Relaxed structures from a DFT study of interstitial H in amorphous In-Hf-Zn oxide (In:Hf:Zn = 3:1:2)

They can include metastable forms and reference structures, such as a clean host or a free molecule. Learned potentials proposed many of the starting structures, and made any amorphous part.

A periodic cell (HHf10In30O85Zn20, charge +1), relaxed in HSE06:
146
Lattice="12.2033 0 0 0 12.2033 0 0 0 12.2033" pbc="T T T"
O 6.551 8.356 0.428
H 7.738 2.473 0.493
O 11.536 10.837 0.486
In 10.074 5.409 0.598
O 8.226 1.677 0.75
Zn 3.071 2 0.816
O 3.016 5.459 0.914
O 1.366 8.591 1.171
O 2.295 12.125 1.174
Hf 1.029 6.235 1.306
O 8.246 6.242 1.287
O 5.109 2.032 1.422
In 0.054 3.05 1.432
In 6.463 0.38 1.507
In 5.054 9.15 1.471
O 7.768 10.858 1.474
O 11.337 6.99 1.569
In 8.291 8.41 1.582
O 5.731 5.667 1.714
In 11.615 9.134 1.778
O 10.43 3.943 2.06
Zn 9.084 2.626 2.241
O 5.103 11.033 2.329
O 11.951 1.245 2.475
O 0.698 4.653 2.59
O 2.513 2.272 2.679
Hf 3.992 5.94 2.668
O 9.766 9.242 2.806
O 7.555 3.714 2.873
O 4.145 8.028 2.896
Zn 2.224 8.852 2.891
O 2.036 6.751 3.117
In 2.091 0.261 3.184
Hf 7.316 5.726 3.199
In 8.669 11.168 3.247
Zn 4.405 2.333 3.315
O 7.378 0.874 3.364
O 7.336 7.844 3.408
O 0.091 8.818 3.803
Zn 1.807 3.691 3.887
O 3.635 4.376 3.937
O 2.832 10.398 3.921
O 9.246 5.929 4.04
O 9.667 2.419 4.187
In 10.817 4.45 4.223
O 5.486 6.05 4.203
In 10.379 7.718 4.245
O 3.88 0.567 4.347
Hf 4.897 11.015 4.316
Hf 11.375 1.143 4.406
Hf 7.477 2.517 4.537
O 10.158 11.731 4.478
O 7.14 10.691 4.567
Zn 1.03 7.246 4.734
O 0.861 0.04 4.802
O 0.204 3.016 4.794
O 5.451 2.612 4.983
Zn 3.928 7.769 5.054
O 11.672 6.271 5.21
O 7.113 4.504 5.287
In 7.183 8.685 5.324
O 5.024 9.278 5.433
Hf 5.014 4.59 5.526
In 1.575 10.443 5.691
O 9.364 8.725 5.762
O 2.164 8.351 5.916
Zn 10.38 10.443 5.968
O 3.819 6.217 6.247
O 5.502 11.912 6.16
O 10.147 4.246 6.349
O 8.005 1.782 6.381
In 7.609 11.853 6.445
In 4.028 1.14 6.503
O 2.935 2.899 6.457
O 11.364 1.342 6.626
In 8.332 5.318 6.715
O 7.133 7.068 6.76
O 12.077 10.077 6.752
In 0.828 2.596 6.889
Zn 9.799 2.458 6.967
O 2.971 11.341 7.071
O 1.076 4.626 7.186
O 7.149 9.809 7.247
In 11.518 5.669 7.319
O 9.427 11.413 7.353
Zn 5.356 6.766 7.524
In 5.052 10.238 7.453
Zn 8.815 8.202 7.631
O 5.188 4.669 7.679
In 2.431 7.726 7.896
In 2.998 4.5 7.954
O 9.6 6.402 8.001
Zn 10.825 0.271 8.268
O 0.263 7.278 8.349
O 4.569 8.361 8.273
O 7.871 4.056 8.412
O 7.136 0.135 8.514
O 4.39 1.537 8.511
Zn 7.633 2.064 8.458
In 11.927 9.345 8.645
O 1.052 1.946 8.92
Zn 8.211 10.639 8.877
O 9.641 1.865 8.964
Zn 2.54 11.13 8.982
O 3.102 6.228 9.076
O 9.69 9.155 9.185
O 1.897 9.283 9.165
Zn 6.245 4.623 9.385
O 11.423 4.718 9.391
O 4.54 10.861 9.465
Zn 2.887 2.001 9.645
O 11.531 11.261 9.566
In 9.252 5.003 9.752
In 5.637 0.495 9.862
O 2.519 3.941 10.066
O 7.421 6.21 10.232
O 7.145 9.44 10.159
In 5.157 8.905 10.294
In 0.342 3.267 10.45
In 11.995 6.603 10.368
O 6.983 2.083 10.531
Zn 8.584 7.926 10.487
O 11.917 8.778 10.795
Hf 9.24 1.715 10.933
O 1.908 11.351 10.863
O 9.015 11.795 10.921
Hf 3.332 5.616 11.027
O 10.024 6.534 11.009
Hf 10.465 10.329 11.041
O 5.212 4.505 11.067
O 4.685 7.076 11.127
O 3.945 1.422 11.218
In 1.746 9.098 11.338
O 9.256 3.73 11.425
O 1.612 6.821 11.403
O 11.174 1.631 11.479
Zn 7.559 10.567 11.732
Zn 5.475 2.727 11.75
O 5.86 11.742 11.829
In 3.726 11.603 11.939
O 9.239 9.072 12.036
O 3.824 9.513 11.977
In 0.539 0.273 12.09
O 1.339 2.289 12.149
In 6.433 6.218 12.063
O 12.199 4.815 12.161

A periodic cell (HHf10In30O85Zn20, charge +1), relaxed in r2SCAN:
146
Lattice="12.2033 0 0 0 12.2033 0 0 0 12.2033" pbc="T T T"
O 12.125 4.752 0.05
O 6.577 8.369 0.383
O 8.079 1.436 0.483
O 11.553 10.86 0.468
In 10.114 5.508 0.666
Zn 3.048 2.024 0.792
O 2.973 5.316 0.97
Zn 8.208 3.229 1.072
O 1.405 8.508 1.188
O 2.251 12.108 1.16
In 12.074 2.882 1.337
O 8.264 6.254 1.308
O 5.127 2.002 1.444
Hf 1.014 6.152 1.353
In 6.544 0.378 1.467
In 5.086 9.08 1.518
O 7.789 10.747 1.475
In 8.31 8.472 1.588
O 5.742 5.738 1.736
O 11.355 6.998 1.653
O 10.101 3.586 1.767
In 11.671 9.17 1.759
O 5.127 11.028 2.293
O 12.067 1.208 2.595
O 2.559 2.307 2.641
H 9.899 3.218 2.685
O 7.509 3.784 2.729
O 0.359 4.542 2.67
Hf 3.985 5.895 2.688
O 9.84 9.275 2.825
O 4.068 7.989 2.915
Zn 2.224 8.872 2.909
O 1.991 6.568 3.137
In 2.028 0.311 3.167
Hf 7.331 5.78 3.249
In 8.739 11.22 3.214
O 7.487 0.874 3.325
Zn 4.452 2.305 3.315
O 7.333 7.869 3.39
Zn 1.797 3.687 3.805
O 0.225 8.855 3.8
O 2.864 10.422 3.902
O 3.645 4.348 3.968
O 9.36 5.928 3.966
O 9.823 2.633 4.143
In 10.468 7.746 4.242
O 3.884 0.582 4.336
O 5.466 6.076 4.253
Hf 4.905 11.024 4.288
Hf 7.675 2.546 4.381
In 11.001 4.524 4.37
Hf 11.399 1.179 4.493
O 7.192 10.705 4.533
O 10.135 11.802 4.568
Zn 1.138 7.252 4.767
O 0.895 0.067 4.881
O 5.599 2.622 4.89
O 0.325 3.006 4.89
Zn 4.065 7.678 5.109
O 7.216 4.551 5.182
O 11.754 6.353 5.299
In 7.242 8.711 5.322
O 5.073 9.269 5.403
Hf 5.077 4.514 5.523
In 1.615 10.424 5.673
O 9.424 8.737 5.763
O 2.273 8.338 5.916
Zn 10.41 10.465 6.018
O 5.547 11.896 6.137
O 8.114 1.81 6.282
O 3.851 6.148 6.344
O 3.029 2.912 6.443
O 10.221 4.291 6.415
In 7.679 11.882 6.384
In 4.031 1.086 6.496
O 11.386 1.36 6.676
In 8.371 5.338 6.72
O 7.159 7.064 6.736
O 12.117 10.057 6.755
In 0.912 2.567 6.924
Zn 9.858 2.512 7.042
O 3.021 11.303 7.062
O 7.26 9.805 7.239
O 1.102 4.598 7.301
In 11.56 5.694 7.399
In 5.146 10.19 7.439
O 9.484 11.453 7.405
Zn 5.463 6.648 7.627
O 5.28 4.551 7.68
Zn 8.854 8.256 7.656
In 2.547 7.676 7.898
In 3.073 4.483 7.957
O 9.621 6.458 8.034
Zn 10.884 0.311 8.337
O 4.685 8.294 8.287
Zn 7.718 2.031 8.366
O 7.936 4.051 8.377
O 0.35 7.283 8.383
O 7.142 0.156 8.458
O 4.314 1.496 8.518
In 12.047 9.376 8.67
Zn 8.274 10.712 8.893
O 1.029 1.881 8.962
O 9.663 1.873 9.003
Zn 2.651 11.102 8.973
O 3.187 6.186 9.132
O 2.008 9.242 9.178
O 9.802 9.184 9.203
Zn 6.208 4.112 9.404
O 11.382 4.728 9.449
O 4.627 10.809 9.43
O 11.649 11.332 9.647
Zn 2.857 1.948 9.699
In 5.626 0.496 9.822
In 9.188 5.062 9.787
O 2.523 3.904 10.09
O 7.221 9.467 10.136
O 7.452 6.327 10.233
O 6.811 2.27 10.29
In 5.232 8.874 10.326
In 0.358 3.292 10.429
In 12.012 6.631 10.378
Zn 8.605 7.957 10.488
O 12.006 8.793 10.82
O 2.034 11.321 10.828
O 9.026 11.748 10.803
Hf 9.189 1.654 11.006
O 10.057 6.56 11.046
Hf 10.491 10.299 11.022
O 5.236 4.478 11.119
Hf 3.359 5.558 11.073
O 4.643 7.077 11.218
O 3.95 1.425 11.255
In 1.854 9.039 11.357
O 9.043 3.777 11.497
O 1.607 6.728 11.462
O 11.11 1.678 11.589
Zn 7.57 10.582 11.722
Zn 5.515 2.689 11.835
O 5.9 11.744 11.776
In 0.572 0.22 11.892
In 6.454 6.207 12.041
O 3.877 9.507 12.014
In 3.786 11.606 12.041
O 1.315 2.252 12.1
O 9.322 9.046 12.056

A periodic cell (HHf10In30O85Zn20, charge +1), relaxed in HSE06:
146
Lattice="12.2033 0 0 0 12.2033 0 0 0 12.2033" pbc="T T T"
O 12.151 4.768 0.084
O 8.07 1.431 0.444
O 6.569 8.359 0.426
O 11.566 10.843 0.468
In 10.145 5.537 0.697
Zn 3.058 2.024 0.814
O 2.994 5.363 0.963
Zn 8.26 3.208 1.06
O 1.404 8.534 1.186
O 2.281 12.127 1.187
O 8.288 6.27 1.3
O 5.132 2 1.434
In 12.147 2.945 1.403
Hf 1.042 6.184 1.356
In 6.548 0.386 1.452
In 5.073 9.128 1.491
O 7.783 10.752 1.484
O 11.383 7.018 1.639
In 8.311 8.484 1.592
O 5.773 5.721 1.725
O 10.149 3.596 1.752
In 11.676 9.175 1.782
O 5.137 11.039 2.31
O 12.089 1.224 2.575
O 2.564 2.318 2.667
H 9.93 3.253 2.666
O 7.56 3.785 2.716
O 0.398 4.586 2.709
Hf 4.025 5.916 2.679
O 9.843 9.274 2.82
O 4.112 8.002 2.891
Zn 2.243 8.848 2.912
O 2.027 6.617 3.142
In 2.054 0.322 3.188
Hf 7.378 5.783 3.225
In 8.717 11.222 3.223
O 7.508 0.882 3.299
Zn 4.465 2.31 3.31
O 7.408 7.861 3.426
O 0.21 8.84 3.805
Zn 1.824 3.702 3.852
O 9.418 5.914 3.908
O 2.866 10.409 3.916
O 3.665 4.381 3.973
O 9.847 2.64 4.14
O 5.514 6.076 4.222
In 10.451 7.742 4.242
Hf 4.901 11.02 4.299
O 3.885 0.582 4.352
Hf 7.697 2.55 4.362
In 11.011 4.527 4.404
Hf 11.411 1.179 4.476
O 10.16 11.796 4.518
O 7.187 10.719 4.555
O 5.632 2.661 4.837
Zn 1.115 7.245 4.775
O 0.891 0.045 4.858
O 0.325 3.005 4.896
Zn 4.046 7.694 5.117
O 7.267 4.563 5.175
O 11.734 6.359 5.324
In 7.241 8.712 5.335
O 5.081 9.264 5.404
Hf 5.128 4.538 5.496
In 1.593 10.403 5.663
O 9.414 8.727 5.76
O 2.262 8.321 5.938
Zn 10.4 10.467 5.991
O 5.509 11.889 6.157
O 8.096 1.8 6.274
O 3.889 6.139 6.311
O 10.217 4.288 6.431
In 7.638 11.884 6.404
In 3.948 1.029 6.522
O 2.975 2.857 6.475
O 11.384 1.353 6.661
O 12.101 10.02 6.733
In 8.362 5.319 6.763
O 7.166 7.054 6.752
In 0.878 2.578 6.949
Zn 9.842 2.493 7.016
O 2.976 11.278 7.058
O 7.226 9.803 7.239
O 1.097 4.609 7.276
In 11.555 5.687 7.418
In 5.129 10.183 7.438
O 9.451 11.438 7.369
Zn 5.445 6.658 7.617
Zn 8.861 8.225 7.647
O 5.271 4.537 7.662
In 3.066 4.493 7.913
In 2.525 7.698 7.924
O 9.625 6.431 8.052
Zn 10.847 0.285 8.311
O 4.656 8.304 8.279
Zn 7.709 2.023 8.381
O 7.94 4.053 8.405
O 0.339 7.278 8.396
O 7.129 0.142 8.47
O 4.258 1.419 8.526
In 12.017 9.355 8.649
Zn 8.257 10.684 8.886
O 9.648 1.849 8.988
O 1.008 1.909 8.973
Zn 2.623 11.102 8.988
O 3.192 6.182 9.096
O 1.976 9.249 9.191
O 9.77 9.159 9.2
Zn 6.192 4.112 9.4
O 4.599 10.805 9.423
O 11.402 4.726 9.473
O 11.614 11.273 9.583
Zn 2.844 1.976 9.703
In 5.608 0.484 9.815
In 9.198 5.053 9.815
O 2.513 3.927 10.078
O 7.186 9.459 10.15
O 6.74 2.273 10.251
O 7.476 6.313 10.268
In 5.207 8.89 10.311
In 12.016 6.628 10.387
In 0.357 3.284 10.455
Zn 8.6 7.952 10.505
O 11.991 8.782 10.81
O 9.032 11.727 10.795
O 1.985 11.331 10.861
Hf 9.231 1.63 10.995
Hf 10.504 10.29 11.013
O 5.218 4.496 11.119
Hf 3.358 5.573 11.052
O 10.076 6.538 11.066
O 4.649 7.092 11.184
O 3.924 1.425 11.262
In 1.821 9.066 11.361
O 11.14 1.626 11.547
O 9.069 3.73 11.471
O 1.611 6.747 11.453
Zn 7.574 10.584 11.72
Zn 5.491 2.689 11.812
O 5.877 11.745 11.774
In 0.578 0.239 12.002
In 6.439 6.229 12.039
O 9.303 9.059 12.049
O 3.859 9.524 11.999
In 3.765 11.616 12.015
O 1.309 2.274 12.139

A periodic cell (HHf10In30O85Zn20, charge -1), relaxed in r2SCAN:
146
Lattice="12.2033 0 0 0 12.2033 0 0 0 12.2033" pbc="T T T"
O 1.475 2.249 0.005
In 3.825 11.789 0.201
O 6.613 8.363 0.324
O 11.495 10.871 0.493
In 10.083 5.423 0.554
O 8.371 1.402 0.737
H 4.668 3.44 0.715
Zn 3.278 2.504 0.804
O 2.981 5.408 0.911
O 1.39 8.524 1.165
Hf 1.021 6.204 1.299
O 8.259 6.246 1.258
O 2.041 11.7 1.321
In 6.645 0.337 1.438
In 12.175 2.968 1.369
In 5.098 8.98 1.484
O 7.854 10.726 1.473
O 4.745 1.14 1.633
O 11.328 6.982 1.582
In 8.325 8.442 1.559
O 5.72 5.769 1.652
In 11.648 9.153 1.742
Zn 8.92 2.681 1.981
O 10.349 3.918 2.003
O 5.221 10.817 2.379
O 12.006 1.232 2.568
O 0.582 4.601 2.595
O 2.537 2.299 2.662
Hf 3.968 5.895 2.663
O 7.492 3.707 2.81
O 9.819 9.234 2.821
O 4.102 7.961 2.945
Zn 2.211 8.882 2.872
Hf 7.31 5.716 3.146
O 2.003 6.678 3.088
In 1.954 0.332 3.164
In 8.721 11.176 3.247
Zn 4.403 2.019 3.349
O 7.303 7.849 3.341
O 7.433 0.841 3.371
O 0.167 8.832 3.782
Zn 1.793 3.68 3.856
O 3.568 4.415 3.976
O 2.863 10.321 3.97
In 10.855 4.431 4.145
O 9.227 5.929 4.088
O 5.514 5.975 4.146
O 9.679 2.461 4.163
In 10.446 7.717 4.229
Hf 4.862 10.964 4.303
O 3.748 0.468 4.448
Hf 11.336 1.173 4.481
Hf 7.543 2.501 4.503
O 7.208 10.685 4.588
O 10.148 11.744 4.558
Zn 1.096 7.244 4.727
O 0.235 3.012 4.824
O 0.834 0.052 4.875
O 5.468 2.574 4.869
Zn 3.935 7.767 5.024
O 11.726 6.265 5.171
O 7.134 4.458 5.268
In 7.243 8.681 5.279
O 5.078 9.239 5.436
Hf 5.018 4.524 5.475
O 9.418 8.72 5.748
In 1.597 10.45 5.701
O 2.189 8.342 5.929
Zn 10.389 10.449 6.029
O 3.877 6.235 6.216
O 5.525 11.875 6.151
O 10.234 4.244 6.334
O 8.032 1.795 6.375
In 7.648 11.865 6.431
O 2.971 2.867 6.45
In 3.987 1.045 6.558
In 8.434 5.365 6.577
O 11.346 1.378 6.677
O 7.17 7.059 6.696
O 12.093 10.038 6.745
In 0.85 2.602 6.894
Zn 9.79 2.514 7.066
O 2.963 11.324 7.125
O 1.154 4.636 7.2
O 7.269 9.775 7.249
In 11.589 5.688 7.293
Zn 5.404 6.754 7.435
In 5.16 10.176 7.448
O 9.471 11.458 7.408
O 5.215 4.614 7.596
Zn 8.829 8.265 7.641
O 9.652 6.45 7.942
In 2.515 7.715 7.904
In 3.07 4.401 8.006
O 7.952 4.072 8.32
O 0.334 7.302 8.332
O 4.651 8.302 8.296
Zn 10.829 0.346 8.369
O 7.117 0.153 8.497
O 4.376 1.541 8.533
Zn 7.653 2.063 8.5
In 12.033 9.39 8.669
O 1.056 1.934 8.946
Zn 8.279 10.733 8.924
O 9.65 1.892 9.04
O 3.132 6.18 9.075
Zn 2.647 11.158 9.062
Zn 6.343 4.738 9.216
O 9.798 9.179 9.175
O 1.996 9.29 9.198
O 11.476 4.733 9.363
O 4.629 10.813 9.392
O 11.635 11.325 9.607
Zn 2.868 1.901 9.723
In 9.315 5.017 9.681
In 5.619 0.45 9.901
O 2.555 3.899 10.121
O 7.488 6.271 10.147
O 7.225 9.431 10.102
In 12.053 6.648 10.339
Zn 8.646 7.947 10.432
In 5.203 8.971 10.36
O 6.998 2.103 10.517
In 0.373 3.27 10.482
O 5.279 4.655 10.815
O 12.01 8.827 10.818
O 9.035 11.769 10.811
O 2.074 11.42 10.921
Hf 3.356 5.634 11.022
O 10.077 6.557 10.963
Hf 10.499 10.346 11.021
Hf 9.16 1.766 11.103
O 4.043 1.382 11.194
O 4.628 7.162 11.217
O 9.251 3.796 11.411
O 1.635 6.81 11.405
In 1.858 9.191 11.39
O 11.21 1.742 11.623
Zn 5.487 2.857 11.554
Zn 7.612 10.532 11.706
O 5.952 11.655 11.8
In 6.47 6.228 11.979
O 9.319 9.04 12.011
In 0.608 0.252 12.084
O 3.889 9.633 12.059
O 0.008 4.779 12.152

A periodic cell (HHf10In30O85Zn20, charge -1), relaxed in HSE06:
146
Lattice="12.2033 0 0 0 12.2033 0 0 0 12.2033" pbc="T T T"
O 1.463 2.252 0.009
In 3.828 11.8 0.197
O 6.603 8.36 0.36
O 11.52 10.852 0.485
In 10.096 5.424 0.559
O 8.368 1.414 0.729
H 4.647 3.454 0.722
Zn 3.269 2.494 0.812
O 3.002 5.448 0.896
O 8.275 6.259 1.244
O 1.389 8.542 1.155
Hf 1.037 6.204 1.289
O 2.064 11.738 1.331
In 6.66 0.34 1.437
In 12.186 2.986 1.374
O 11.349 6.981 1.536
In 5.073 9.007 1.466
O 7.856 10.736 1.488
O 4.769 1.135 1.628
O 5.742 5.755 1.637
In 8.319 8.45 1.566
In 11.643 9.133 1.739
Zn 8.931 2.681 1.986
O 10.367 3.919 2.003
O 5.222 10.808 2.397
O 12.022 1.254 2.563
O 0.613 4.608 2.577
O 2.557 2.3 2.679
Hf 3.995 5.899 2.654
O 7.513 3.708 2.824
O 9.821 9.222 2.81
O 4.127 7.958 2.928
Zn 2.207 8.857 2.875
Hf 7.343 5.723 3.118
O 2.02 6.694 3.085
In 1.962 0.351 3.169
Zn 4.42 2.006 3.348
In 8.711 11.173 3.261
O 7.455 0.847 3.363
O 7.347 7.844 3.367
O 0.145 8.796 3.767
Zn 1.801 3.69 3.855
O 3.577 4.434 3.98
O 9.262 5.923 4.038
O 2.866 10.287 3.995
O 5.55 5.956 4.115
O 9.69 2.462 4.174
In 10.841 4.425 4.165
In 10.432 7.711 4.23
Hf 4.852 10.952 4.314
O 3.745 0.459 4.454
Hf 11.35 1.176 4.474
Hf 7.549 2.503 4.507
O 10.173 11.74 4.52
O 7.215 10.693 4.611
Zn 1.079 7.227 4.725
O 0.232 3.022 4.825
O 0.835 0.034 4.852
O 5.482 2.591 4.851
Zn 3.914 7.793 5.022
O 11.708 6.261 5.185
O 7.158 4.453 5.288
In 7.248 8.683 5.286
O 5.093 9.233 5.444
Hf 5.043 4.541 5.458
O 9.418 8.72 5.742
In 1.593 10.447 5.706
O 2.173 8.328 5.944
Zn 10.392 10.456 6.011
O 3.907 6.237 6.179
O 5.504 11.865 6.165
O 10.216 4.25 6.346
O 8.024 1.781 6.379
In 7.626 11.863 6.448
O 2.942 2.833 6.489
In 3.952 1.017 6.575
In 8.413 5.346 6.628
O 11.356 1.38 6.67
O 7.175 7.056 6.698
O 12.093 10.032 6.741
In 0.837 2.612 6.911
Zn 9.788 2.502 7.05
O 2.935 11.322 7.123
O 1.143 4.64 7.195
In 11.579 5.686 7.299
O 7.258 9.771 7.253
Zn 5.391 6.775 7.42
O 9.455 11.45 7.386
In 5.169 10.173 7.452
O 5.204 4.626 7.594
Zn 8.84 8.253 7.63
In 2.496 7.739 7.919
In 3.06 4.424 7.981
O 9.649 6.437 7.953
O 0.317 7.305 8.335
O 4.629 8.318 8.287
Zn 10.804 0.333 8.36
O 7.952 4.073 8.351
O 7.107 0.135 8.506
O 4.361 1.497 8.539
Zn 7.657 2.048 8.512
In 12.014 9.386 8.66
Zn 8.27 10.715 8.924
O 9.643 1.881 9.034
O 1.049 1.963 8.958
O 3.125 6.193 9.05
Zn 2.645 11.149 9.071
Zn 6.334 4.735 9.224
O 9.781 9.172 9.177
O 1.972 9.294 9.209
O 11.477 4.74 9.371
O 4.625 10.812 9.384
O 11.616 11.301 9.583
Zn 2.875 1.933 9.723
In 9.319 5.016 9.7
In 5.616 0.444 9.907
O 2.56 3.92 10.1
O 7.202 9.422 10.117
O 7.496 6.264 10.17
In 12.048 6.653 10.336
In 5.188 8.982 10.348
Zn 8.644 7.944 10.448
O 6.99 2.094 10.511
In 0.37 3.277 10.487
O 5.272 4.664 10.824
O 12.002 8.823 10.806
O 9.04 11.76 10.815
O 2.053 11.421 10.936
Hf 3.356 5.649 11.004
O 10.087 6.547 10.97
Hf 10.504 10.34 11.02
Hf 9.172 1.76 11.104
O 4.042 1.379 11.197
O 4.636 7.176 11.189
O 9.271 3.787 11.409
O 1.626 6.807 11.393
In 1.833 9.218 11.393
O 11.216 1.721 11.613
Zn 5.48 2.859 11.552
Zn 7.613 10.531 11.712
O 5.948 11.657 11.806
In 6.458 6.247 11.975
O 9.306 9.052 12.015
O 3.879 9.647 12.046
In 0.61 0.26 12.113
O 0.018 4.765 12.15

A periodic cell (HHf10In30O85Zn20, charge -1), relaxed in r2SCAN:
146
Lattice="12.2033 0 0 0 12.2033 0 0 0 12.2033" pbc="T T T"
O 12.17 5.195 0.065
In 0.571 0.196 0.254
O 8.12 1.669 0.458
O 12.02 10.418 0.494
Zn 2.883 2.136 0.722
In 10.277 5.833 0.819
H 8.088 5.942 0.874
O 3.004 5.399 0.96
In 11.842 3.125 1.204
Zn 8.405 3.392 1.205
O 1.453 8.394 1.296
In 5.376 9.07 1.317
O 2.386 12.081 1.266
In 6.581 0.513 1.44
O 5.189 2.11 1.42
Hf 1.151 6.282 1.411
O 7.992 11.057 1.399
O 8.423 6.543 1.595
In 8.118 8.764 1.647
O 5.887 5.867 1.677
O 10.127 4.081 1.971
O 11.397 7.081 2.143
In 11.779 9.198 2.099
O 11.942 1.233 2.293
O 5.28 11.072 2.272
O 2.576 2.304 2.592
O 0.495 4.587 2.583
Hf 4.089 6.022 2.628
O 4.185 8.069 2.665
O 7.46 3.851 2.834
Zn 2.443 8.91 2.914
O 9.813 9.321 2.885
In 2.299 0.305 3.247
Zn 4.513 2.437 3.232
O 2.138 6.594 3.254
In 8.741 11.334 3.267
O 7.425 0.913 3.376
Hf 7.28 5.845 3.394
O 7.578 7.877 3.633
Zn 1.849 3.731 3.726
O 3.781 4.329 3.804
O 0.576 9.108 3.94
O 3.02 10.477 3.946
In 10.897 4.45 4.128
Hf 11.483 1.169 4.248
O 9.213 5.799 4.197
In 10.198 7.624 4.201
Hf 5.013 11.024 4.232
O 4.093 0.65 4.252
O 9.767 2.454 4.304
O 5.42 6.233 4.3
Hf 7.628 2.586 4.403
O 10.317 11.743 4.443
O 7.24 10.727 4.591
O 0.286 2.989 4.733
O 0.954 0.096 4.769
Zn 1.1 7.286 4.782
O 5.565 2.616 4.996
O 11.685 6.366 5.197
O 7.104 4.606 5.261
Zn 4.107 7.593 5.37
O 5.081 9.239 5.394
Hf 4.999 4.572 5.537
In 7.229 8.766 5.492
In 1.585 10.362 5.605
O 9.449 8.759 5.798
O 2.305 8.303 5.986
Zn 10.448 10.492 5.96
O 3.6 5.931 6.246
O 5.484 11.906 6.155
O 8.01 1.844 6.345
O 2.897 2.879 6.273
O 10.225 4.243 6.325
In 4.256 1.343 6.388
Zn 9.876 2.376 6.49
In 7.582 11.905 6.457
O 11.397 1.235 6.562
O 12.109 10.006 6.737
In 0.882 2.44 6.804
In 8.391 5.244 6.756
O 7.305 7.085 6.832
O 2.914 11.179 7.112
O 0.99 4.437 7.342
In 11.541 5.631 7.326
O 9.422 11.432 7.298
O 7.047 9.87 7.36
In 4.902 10.257 7.422
O 5.113 4.217 7.561
Zn 9.113 8.134 7.617
In 2.988 4.507 7.836
O 9.664 6.344 8.049
In 2.515 7.702 7.972
Zn 10.842 0.27 8.258
O 4.681 8.307 8.307
O 0.345 7.217 8.352
Zn 6.312 7.261 8.445
O 7.152 0.213 8.48
O 4.236 1.541 8.482
Zn 7.963 2.018 8.463
O 7.927 4.046 8.495
In 11.972 9.284 8.643
O 0.983 1.795 8.872
Zn 8.237 10.636 8.868
Zn 2.43 11.154 9.021
O 9.77 1.729 9.15
O 3.186 6.154 9.089
Zn 5.991 3.784 9.175
O 9.642 9.131 9.178
O 1.979 9.234 9.288
O 11.286 4.779 9.455
O 4.471 10.915 9.475
O 11.534 11.161 9.479
In 5.585 0.534 9.749
Zn 2.769 2.003 9.677
In 9.112 5.08 9.914
O 7.316 6.543 9.937
O 2.292 3.939 10.123
O 6.678 2.289 10.265
In 0.162 3.182 10.253
In 4.91 8.966 10.346
O 6.954 9.329 10.346
In 12.006 6.583 10.407
Zn 8.588 8.059 10.542
O 8.825 11.549 10.604
O 11.861 8.726 10.748
O 5.021 4.398 10.937
O 1.901 11.39 10.927
Hf 3.217 5.583 11.005
Hf 9.384 1.341 11.12
O 9.971 6.609 11.096
Hf 10.562 10.428 11.132
O 3.804 1.519 11.286
O 4.671 7.074 11.277
O 1.674 6.894 11.406
O 10.635 2.888 11.549
In 1.62 9.2 11.498
In 6.315 5.866 11.735
Zn 7.469 10.635 11.686
O 10.811 0.194 11.829
Zn 5.495 2.69 11.812
O 5.873 11.884 11.754
O 8.107 4.744 11.948
In 3.763 11.658 11.964
O 1.059 2.251 12.08
O 9.248 9.143 12.092
O 3.806 9.561 12.078
